DFT results

1. BiITe in P63mc: PBEsol+D3 computed smallest direct gap 1.237 eV [measured: BiITe (P-3m1): band gap = 0.38 eV]